Simulation summary

According to Boltzmann equation in r²SCAN+rVV10, ordered Cd0.5Zn0.5PbAs2 (I-4) (remark: without scattering by electrons; metallic, and in good metals electrons carry most of the heat; the lattice part leaves out scattering by electrons, so may be too high) has a κL,max/κL,min at 300 K (r2SCAN, BTE) of 1.11, a smallest eigenvalue of the κL tensor at 300 K (r2SCAN-BTE) of 7.32 W/mK and an isotropic average of the lattice thermal conductivity tensor at 300 K (Boltzmann transport, r2SCAN meta-GGA) of 7.87 W/mK.